First-principles data

Task: estimate the DFT (r2SCAN) result for GaAuCu2 (Pmmn).
Answer: Cu 3d PDOS per atom integrated over occupied states 9.8, occupied Cu 3d band center relative to the Fermi level -3.07 eV, Au 5d PDOS per atom integrated over occupied states 9.6, occupied Au 5d band center relative to the Fermi level -5.38 eV, Ga 4s PDOS per atom integrated over occupied states 1.4 and occupied Ga 4s band center relative to the Fermi level -7.11 eV

Q: What does DFT (r2SCAN) give for Pd2ScGe (Cmcm)?
A: The Ge 4p PDOS per atom integrated over occupied states is 3.0 and the occupied Ge 4p band center relative to the Fermi level is -3.84 eV.

Task: estimate the DFT (r2SCAN) result for AgPd3O6 (Cmmm).
Answer: Ag 4d PDOS per atom integrated over occupied states 9.5, occupied Ag 4d band center relative to the Fermi level -2.90 eV, Pd 4d PDOS per atom integrated over occupied states 8.1, occupied Pd 4d band center relative to the Fermi level -3.70 eV, O 2p PDOS per atom integrated over occupied states 4.8 and occupied O 2p band center relative to the Fermi level -4.08 eV

Q: What does DFT (r2SCAN) give for Mo2La3N6 (I4/mmm)?
A: The N 2p PDOS per atom integrated over occupied states is 3.9 and the occupied N 2p band center relative to the Fermi level is -4.16 eV.

Q: What does r2SCAN+rVV10 give for CaLiNaCl4 (Imma)?
A: The Cl 3p PDOS per atom integrated over occupied states is 5.8 and the VBM-referenced center of mass of the occupied Cl 3p partial DOS is -1.14 eV.

Task: estimate the r2SCAN+rVV10 result for C26H26F6N8O6Si (P-1).
Answer: N 2p PDOS per atom integrated over occupied states 3.1, VBM-referenced center of mass of the occupied N 2p partial DOS -6.47 eV, H 1s PDOS per atom integrated over occupied states 0.6, VBM-referenced center of mass of the occupied H 1s partial DOS -6.57 eV, F 2p PDOS per atom integrated over occupied states 5.7 and VBM-referenced center of mass of the occupied F 2p partial DOS -4.80 eV

Task: estimate the DFT (r2SCAN) result for ScKH2As2O8 (C2/c).
Answer: K 3p PDOS per atom integrated over occupied states 6.0, VBM-referenced center of mass of the occupied K 3p partial DOS -10.82 eV, Sc 3d PDOS per atom integrated over occupied states 1.1, VBM-referenced center of mass of the occupied Sc 3d partial DOS -2.54 eV, H 1s PDOS per atom integrated over occupied states 0.3 and VBM-referenced center of mass of the occupied H 1s partial DOS -6.44 eV

Task: estimate the DFT (r2SCAN) result for YAu2ZnAl2 (P-3m1).
Answer: Al 3p PDOS per atom integrated over occupied states 2.7 and occupied Al 3p band center relative to the Fermi level -3.64 eV

Task: estimate the DFT (r2SCAN) result for La4RhInGe4 (C2/m).
Answer: Ge 4p PDOS per atom integrated over occupied states 2.8 and occupied Ge 4p band center relative to the Fermi level -2.37 eV

Task: estimate the DFT (r2SCAN) result for YLuN2 (R-3m).
Answer: N 2p PDOS per atom integrated over occupied states 4.2 and VBM-referenced center of mass of the occupied N 2p partial DOS -2.14 eV

Q: What does DFT (r2SCAN) give for RuTi2Hf (P4/mmm)?
A: The Hf 5d PDOS per atom integrated over occupied states is 3.3, the occupied Hf 5d band center relative to the Fermi level is -1.34 eV, the Ti 3d PDOS per atom integrated over occupied states is 2.8, the occupied Ti 3d band center relative to the Fermi level is -1.74 eV, the Ru 4d PDOS per atom integrated over occupied states is 7.4 and the occupied Ru 4d band center relative to the Fermi level is -2.82 eV.

Q: What does r2SCAN+rVV10 give for C16H11AgF2N3O2P (P-1)?
A: The F 2p PDOS per atom integrated over occupied states is 5.5 and the VBM-referenced center of mass of the occupied F 2p partial DOS is -6.58 eV.

Task: estimate the DFT (r2SCAN) result for Al3AgSr3Ge2 (P-62m).
Answer: Ag 4d PDOS per atom integrated over occupied states 9.7, occupied Ag 4d band center relative to the Fermi level -5.33 eV, Al 3p PDOS per atom integrated over occupied states 2.4, occupied Al 3p band center relative to the Fermi level -2.60 eV, Ge 4s PDOS per atom integrated over occupied states 1.5 and occupied Ge 4s band center relative to the Fermi level -8.12 eV

Q: What does r2SCAN+rVV10 give for UCl4F (I4/m)?
A: The U 6d PDOS per atom integrated over occupied states is 1.7, the VBM-referenced center of mass of the occupied U 6d partial DOS is -3.24 eV, the U 5f PDOS per atom integrated over occupied states is 2.7, the VBM-referenced center of mass of the occupied U 5f partial DOS is -1.13 eV, the Cl 3p PDOS per atom integrated over occupied states is 5.1 and the VBM-referenced center of mass of the occupied Cl 3p partial DOS is -1.98 eV.

Q: What does r2SCAN+rVV10 give for KSb (P212121)?
A: The K 3p PDOS per atom integrated over occupied states is 6.0, the VBM-referenced center of mass of the occupied K 3p partial DOS is -14.82 eV, the Sb 5s PDOS per atom integrated over occupied states is 1.7, the VBM-referenced center of mass of the occupied Sb 5s partial DOS is -8.75 eV, the Sb 5p PDOS per atom integrated over occupied states is 3.9 and the VBM-referenced center of mass of the occupied Sb 5p partial DOS is -1.90 eV.

Q: What does DFT (r2SCAN) give for CrScLa2Se6 (P2_1/c)?
A: The Se 4p PDOS per atom integrated over occupied states is 4.7 and the VBM-referenced center of mass of the occupied Se 4p partial DOS is -2.37 eV.

Task: estimate the DFT (r2SCAN) result for In6YLa (P4/mmm).
Answer: La 5d PDOS per atom integrated over occupied states 2.5, occupied La 5d band center relative to the Fermi level -2.15 eV, La 4f PDOS per atom integrated over occupied states 0.1, occupied La 4f band center relative to the Fermi level -1.11 eV, Y 4d PDOS per atom integrated over occupied states 2.3 and occupied Y 4d band center relative to the Fermi level -2.07 eV

Q: What does r2SCAN+U give for double perovskite Ca2FeOsO6 (P21/c)?
A: The Fe 3d PDOS per atom integrated over occupied states is 5.7, the VBM-referenced center of mass of the occupied Fe 3d partial DOS is -6.66 eV, the Os 5d PDOS per atom integrated over occupied states is 5.3, the VBM-referenced center of mass of the occupied Os 5d partial DOS is -4.77 eV, the O 2p PDOS per atom integrated over occupied states is 5.1 and the VBM-referenced center of mass of the occupied O 2p partial DOS is -3.87 eV.

Q: What does DFT (r2SCAN) give for Sr2GeAsN (P2_1/m)?
A: The As 4p PDOS per atom integrated over occupied states is 4.2, the VBM-referenced center of mass of the occupied As 4p partial DOS is -2.61 eV, the N 2p PDOS per atom integrated over occupied states is 4.6 and the VBM-referenced center of mass of the occupied N 2p partial DOS is -2.99 eV.

Q: What does DFT (r2SCAN) give for LaPd4Ga2 (P42/mnm)?
A: The Ga 4s PDOS per atom integrated over occupied states is 1.2, the occupied Ga 4s band center relative to the Fermi level is -6.80 eV, the Ga 4p PDOS per atom integrated over occupied states is 2.0 and the occupied Ga 4p band center relative to the Fermi level is -3.11 eV.

Task: estimate the DFT (r2SCAN) result for Pt2Sb (Aea2).
Answer: Pt 5d PDOS per atom integrated over occupied states 9.0, occupied Pt 5d band center relative to the Fermi level -3.40 eV, Sb 5s PDOS per atom integrated over occupied states 1.7, occupied Sb 5s band center relative to the Fermi level -9.89 eV, Sb 5p PDOS per atom integrated over occupied states 3.1 and occupied Sb 5p band center relative to the Fermi level -4.45 eV

Q: What does r2SCAN+rVV10 give for Y2Rb2Se3S (P3m1)?
A: The Rb 4p PDOS per atom integrated over occupied states is 6.0, the VBM-referenced center of mass of the occupied Rb 4p partial DOS is -10.54 eV, the Y 4d PDOS per atom integrated over occupied states is 1.7, the Se 4p PDOS per atom integrated over occupied states is 4.9, the VBM-referenced center of mass of the occupied Se 4p partial DOS is -1.49 eV and the S 3p PDOS per atom integrated over occupied states is 5.0.

Task: estimate the DFT (r2SCAN) result for Pt6MnTi (P4/mmm).
Answer: Ti 3d PDOS per atom integrated over occupied states 2.8, occupied Ti 3d band center relative to the Fermi level -3.03 eV, Mn 3d PDOS per atom integrated over occupied states 5.4, occupied Mn 3d band center relative to the Fermi level -2.94 eV, Pt 5d PDOS per atom integrated over occupied states 9.0 and occupied Pt 5d band center relative to the Fermi level -3.64 eV

Q: What does r2SCAN+rVV10 give for Ca4GeBr4 (C2/m)?
A: The Ge 4s PDOS per atom integrated over occupied states is 1.7, the VBM-referenced center of mass of the occupied Ge 4s partial DOS is -7.54 eV, the Ge 4p PDOS per atom integrated over occupied states is 4.6, the VBM-referenced center of mass of the occupied Ge 4p partial DOS is -1.09 eV, the Br 4p PDOS per atom integrated over occupied states is 5.7 and the VBM-referenced center of mass of the occupied Br 4p partial DOS is -5.51 eV.